Simulation summary

formula	case	method	remark	integrated s spin density within the atom's PAW sphere [electrons]	n_p↑ − n_p↓ within the atomic PAW sphere [electrons]	n_d↑ − n_d↓ in the atom's PAW sphere [electrons]
low-density amorphous InGaZnO4 (5.24 g/cm³)	Zn atom (neighbours O at 1.93, 1.94 and 2.06 Å; nearest metal Zn at 2.86 Å; 1.97 Å from the defect) at an O vacancy (charge +1; the missing O was bonded to 1 Ga and 2 Zn; nearest metals Ga at 1.8 Å, Zn at 2.0 Å, Zn at 2.2 Å, Zn at 3.0 Å and Ga at 3.6 Å)	LAK on r2SCAN geometries	a learned potential made the glass; this form is never the stable one in HSE06	0.028	0.030	0.009